- Ba₂MgP₂ [Ibam, no. 72], neutral Li in an interstitial position, 30-atom supercell, referenced to the pure elements: r2SCAN+SOC (remark: doubtful: it includes the strain energy of another functional's geometry) formation energy 0.6 eV
- ZrFe₁₂ [Immm, no. 71], neutral N in an interstitial position, 26-atom simulation cell, Fe-rich chemical potentials: vdW-DF-C09 (remark: doubtful: it includes the strain energy of another functional's geometry) formation energy -2.5 eV
- Rh₇Co [Fm3̄m, no. 225], neutral Co-site vacancy, 32-atom simulation cell, Rh-rich chemical potentials: PBEsol (remark: not the ground state) formation energy 1.9 eV
- Y₂CuCo₃Ge₄ [P4̄m2, no. 115], neutral B in an interstitial position, 30-atom supercell, referenced to the pure elements: SevenNet-l3i5 (machine-learned potential) formation energy 0.8 eV
- Ti12PtIn3 [P4/mmm], neutral Ti vacancy (site 2 of 5), 32-atom cell, from the pure elements: PET-OMAD-S (machine-learned potential) formation energy 1.8 eV
- Ag₉Cu [Pmmm, no. 47], neutral Ag-site vacancy (site 5 of 5), 40-atom simulation cell, Cu-rich chemical potentials: N12 (remark: doubtful: it includes the strain energy of another functional's geometry) formation energy 1.1 eV
- Pd₅Ag₂Te [I4mm, no. 107], neutral Ag-on-Pd antisite (12-fold site), 32-atom supercell, referenced to the pure elements: HSE06 (remark: doubtful: it includes the strain energy of another functional's geometry) formation energy 0.5 eV
- Ni₆In₂C [P4/mmm, no. 123], neutral Ni-site vacancy (13-fold site), 36-atom supercell, referenced to the pure elements: r2SCAN formation energy 1.0 eV
- InAlP₂ [Cm, no. 8], neutral In-site vacancy (site 3 of 3), 36-atom supercell, referenced to the pure elements: PBEsol formation energy 2.9 eV
- WV3SeTe7 [R3m], neutral W-on-Te antisite (site 6 of 7), 36-atom cell, from the pure elements: PET-OMat-S (machine-learned potential) (remark: doubtful: it includes the strain energy of another functional's geometry) formation energy 3.6 eV
- ZrTaC2 [R-3m], neutral B interstitial, 32-atom cell, from the pure elements: r2SCAN+SOC formation energy 3.2 eV
- Hf₃Co₂Ga₄ [P3, no. 143], neutral Hf-on-Ga antisite (12-fold site), 27-atom supercell, referenced to the pure elements: BEEF-vdW (remark: doubtful: it includes the strain energy of another functional's geometry) formation energy 1.1 eV
- Pa3As4 [I-43d], neutral As interstitial, 28-atom cell, As-rich: r2SCAN formation energy 2.3 eV
- anti-B-sesquioxide-type Mg3N2 [C2/m], neutral N vacancy (site 2 of 3), 45-atom cell, Mg-rich: r2SCAN formation energy 2.2 eV
- Sc₃InO [Pm3̄m, no. 221], neutral O-site vacancy, 35-atom supercell, referenced to the pure elements: r2SCAN formation energy 6.9 eV
- Sc₄Rh₃Cu [P4/mmm, no. 123], neutral N in an interstitial position, 32-atom supercell, referenced to the pure elements: PET-MAD-S 1.6 (machine-learned potential) formation energy -2.0 eV
- BaScIrO₆ [P312, no. 149], neutral Ir self-interstitial, 27-atom supercell, referenced to the pure elements: PBEsol formation energy -0.7 eV
- In₆GaNAs₆ [P1, no. 1], neutral As-site vacancy (site 4 of 6), 42-atom supercell, referenced to the pure elements: HSE06 (remark: doubtful: it includes the strain energy of another functional's geometry) formation energy 2.5 eV
- ScZrSi [P4/nmm], neutral Sc-on-Zr antisite, 24-atom cell, from the pure elements: HSE06 (remark: doubtful: it includes the strain energy of another functional's geometry) formation energy 0.0 eV
- UB2 [P6/mmm], neutral C interstitial, 36-atom cell, U-rich: HSE06 (remark: doubtful: it includes the strain energy of another functional's geometry) formation energy 3.5 eV
- SnSi5Ge6 [P2], neutral Si vacancy (site 1 of 3), 24-atom cell, from the pure elements: HSE06 (remark: doubtful: it includes the strain energy of another functional's geometry) formation energy 3.0 eV
- TaW₃S₅Se₃ [Cm, no. 8], neutral Se-on-W antisite (site 2 of 3), 24-atom supercell, referenced to the pure elements: r2SCAN+SOC (remark: doubtful: it includes the strain energy of another functional's geometry) formation energy 4.8 eV
- Mg₂CoZn₃ [R3̄m, no. 166], neutral Co-on-Zn antisite, 24-atom supercell, referenced to the pure elements: r2SCAN (remark: doubtful) formation energy 0.0 eV
- FeCo₅Al₆ [Cmmm, no. 65], neutral B in an interstitial position, 36-atom supercell, referenced to the pure elements: PBEsol formation energy 3.1 eV